First-principles data

HSEsol predicts that Sr8CuIn14SbSe16S16 (Pm, no. 6) has a calculated band gap of 1.24 eV. DFT-r2SCAN predicts that scandium tantalate (I-4m2, no. 119) has a density of 6.10 g/cm³, an energy above competing phases of 31 meV/atom and a cohesive energy of 7.34 eV/atom. r²SCAN+rVV10 predicts that a neutral bismuth vacancy (V_Bi) in BiInSe3 (R3m, no. 160) has a change of the net moment by a vacancy of 0.00 μB. DFT-r2SCAN predicts that Mg2GaF7 (001) (P42/mnm, no. 136) has an adsorption energy of CO by the try's functional of -0.78 eV. DFT-r2SCAN gives RhPtGe2 (P21/m, no. 11) a volume of 15.7 Å³/atom. DFT-r2SCAN gives NiFeTe (R3m) a density of 7.92 g/cm³, an energy above competing phases of 186 meV/atom, a cohesive energy of 3.83 eV/atom and a states at Fermi level of 0.52 per eV per atom. DFT-r2SCAN gives Sc2Co2Sn (P4/mbm) a bulk modulus of 97 GPa. G₀W₀@r²SCAN (with r²SCAN's spin-orbit coupling added) predicts that LiZnGaAs2 (P-4m2, no. 115) has a calculated least direct gap by G0W0 with spin-orbit coupling of 1.07 eV and a calculated excess of the least direct gap over the band gap by G0W0 with spin-orbit coupling of 0.00 eV. DFT-r2SCAN predicts that La2Pd2O5 (P42/m, no. 84) has a net magnetic moment of 0.00 μB/atom. r²SCAN+rVV10 predicts that Ag15AlSn7TcSe8S16 (P1, no. 1) has a calculated band gap of 0.37 eV. r²SCANh predicts that Ba31CaTi7SiN32 (P1, no. 1) has a calculated band gap of 1.83 eV. DD-RSH-CAM with spin-orbit coupling gives CaY2Te4 (Pnma) a calculated band gap of 2.30 eV. DFT-r2SCAN gives Rb3Ti8O8N4 (R32) a formation energy of -2.48 eV/atom. DFT-r2SCAN gives KNaCuSi4O10 (010) (P-1, no. 2) a surface energy of 0.59 J/m2. DFT-r2SCAN gives Be4BPS4 (10-11) (R3m, no. 160) (remark: may be polar) a surface energy of 1.00 J/m2. r²SCAN+rVV10 predicts that CuAu-ordered copper indium telluride has a shear modulus of 21 GPa and a Young's modulus of 57 GPa. As measured, CuInTe2 (chalcopyrite, I-42d) has a Young's modulus of 64 GPa (ultrasound). DFT-r2SCAN gives TiB31CN31 (R3m) a density of 3.54 g/cm³, an energy above competing phases of 166 meV/atom and a cohesive energy of 6.71 eV/atom. DFT-r2SCAN gives Sc8Hf2N9 (R-3m) a volume of 12.0 Å³/atom. DFT-HSE06 predicts that LiAgMgGaAlS5 (P21, no. 4) has a volume of 21.2 Å³/atom. DFT-r2SCAN predicts that FeSc15O24 (R-3, no. 148) has a formation energy of -3.71 eV/atom. r²SCAN+rVV10 gives CsNbWO5F2 (Pmm2, no. 25) a calculated band gap of 2.38 eV. DFT-HSE06 gives Ca20Si8O33(CO3)3 (P1) a calculated band gap of 4.92 eV. DFT-r2SCAN gives LaNi2P2 (I4/mmm) a formation energy of -1.06 eV/atom. DFT-r2SCAN predicts that CsScReIr4As2 (P4/mmm, no. 123) has a shear modulus of 54 GPa and a Young's modulus of 132 GPa. DFT-r2SCAN gives the hydrogen interstitial (H_i) in Ti7Ta5Pd16 (P4/mmm, no. 123) a binding energy of one added H atom of 0.47 eV, a volume that one added H atom takes up of 2.5 Å³ and a change of the cell's net moment with one H atom added of 0.00 μB. DFT-r2SCAN gives HfTi2 (P6/mmm, no. 191) a density of 7.94 g/cm³, an energy above competing phases of -19 meV/atom, a cohesive energy of 5.28 eV/atom and a states at Fermi level of 0.57 per eV per atom. vdW-DF-cx gives NaBa2TcO6 (Fm-3m) a volume of 14.0 Å³/atom. r²SCAN+rVV10 predicts that CsHg2 (Imma, no. 74) has a net magnetic moment of 0.00 μB/atom. r²SCAN+rVV10 gives MoHg8P15 (Cm, no. 8) a bulk modulus of 31 GPa. DFT-HSE06 predicts that HgHfO3 (R-3c, no. 167) has a calculated band gap of 2.88 eV. DFT-PBEsol predicts that BaCu (P63/mmc, no. 194) has a net magnetic moment of 0.00 μB/atom. DFT-PBEsol gives KZr4N5 (R-3m, no. 166) a volume of 13.1 Å³/atom.